DFT results

* hexagonal W6Re2PtC7 (P-6m2): r2SCAN, for its lowest face surface energy γ 2.59 J m⁻², Φ 5.11 eV
* BaCu2O4 (Pnma): r2SCAN, for its lowest face surface energy γ 0.35 J m⁻², ionization potential of the surface 5.41 eV
* cubic Ti8C7 (Fm-3m): r2SCAN, for its lowest face surface energy γ 1.85 J m⁻², Φ 4.11 eV
* NbMoInB2 (Immm): r2SCAN+rVV10, for its lowest face surface energy γ 0.37 J m⁻², Φ 4.28 eV
* monoclinic KCa6O6(O2) (P21/c): r2SCAN, for its lowest face surface energy γ 0.13 J m⁻², ionization potential of the surface 4.76 eV
* monoclinic VAl4 (P21/m): r2SCAN, for its lowest face surface energy γ 0.87 J m⁻², Φ 4.19 eV
* BaCaLa6Sc4Mg4Ge8H6 (P4mm): r2SCAN, for its lowest face surface energy γ 0.33 J m⁻², Φ 2.04 eV
* InTa3Si6N12 (P-62m): r2SCAN+rVV10, for its lowest face surface energy γ 0.18 J m⁻², Φ 3.32 eV
* trigonal Ti3CN (P3112): r2SCAN, for its lowest face surface energy γ 1.99 J m⁻², Φ 3.60 eV
* Ba3Ag2O5 (Pbca): r2SCAN, for its lowest face surface energy γ 0.54 J m⁻², ionization potential of the surface 4.37 eV
* triclinic InMo2O4 (P-1): r2SCAN+rVV10, for its lowest face surface energy γ 0.20 J m⁻², ionization potential of the surface 4.69 eV
* Sc24Mg8B32F3 (P3m1): r2SCAN, for its lowest face surface energy γ 0.28 J m⁻², Φ 3.83 eV
* monoclinic RbTlSr2TiNb2O10 (Cc): r2SCAN, for its lowest face surface energy γ 0.09 J m⁻², ionization potential of the surface 4.19 eV
* hexagonal In4W6N9 (P-6m2): r2SCAN+rVV10, for its lowest face surface energy γ 0.61 J m⁻², Φ 3.25 eV
* Ir3Ge7 (Im-3m): PBEsol, for its lowest face surface energy γ 1.09 J m⁻², Φ 4.48 eV
* rhombohedral Sc13Hf15N29 (R3m): r2SCAN+rVV10, for its lowest face surface energy γ 0.39 J m⁻², Φ 6.77 eV
* trigonal Zr10InGa3C6Sb (P3m1): PBEsol, for its lowest face surface energy γ 0.46 J m⁻², Φ 4.60 eV
* tetragonal LaY5HgN6 (P4/nmm): r2SCAN, for its lowest face surface energy γ 0.27 J m⁻², Φ 3.86 eV
* tetragonal Nb4Ni14PbSb2 (I4/mmm): r2SCAN, for its lowest face surface energy γ 0.26 J m⁻², Φ 4.09 eV
* trigonal Ti10Ga3PbSnC6 (P3m1): PBEsol, for its lowest face surface energy γ 0.47 J m⁻², Φ 4.69 eV
* rhombohedral TiVC2 (R-3m): r2SCAN, for its lowest face surface energy γ 1.52 J m⁻², Φ 4.11 eV
* triclinic Zr13N15 (P-1): r2SCAN, for its lowest face surface energy γ 1.41 J m⁻², Φ 2.32 eV
* Hf5PbSnB8 (P3m1): PBEsol, for its lowest face surface energy γ 0.42 J m⁻², Φ 4.61 eV
* orthorhombic Ti7S8 (Amm2): PBEsol, for its lowest face surface energy γ 0.19 J m⁻², Φ 5.60 eV
* trigonal NaTbMgZr2B5 (P-3m1): r2SCAN+rVV10, for its lowest face surface energy γ 0.32 J m⁻², Φ 2.92 eV
* TaNbC2 (P63/mmc): r2SCAN, for its lowest face surface energy γ 2.49 J m⁻², Φ 3.50 eV
* β-zirconium monosilicide: r2SCAN, for its lowest face surface energy γ 1.60 J m⁻², Φ 4.12 eV